{"formula": "Rh impurity at the bcc-Mo Σ11(332)[11̄0] STGB", "case": "1 solute atom per 0.93 nm²", "xc": "r2SCAN meta-GGA", "remark": "this method missed its lab check", "segregation energy at the most stable site, relative to a substitutional site in bulk Mo (negative = favorable segregation) [eV]": -1.63}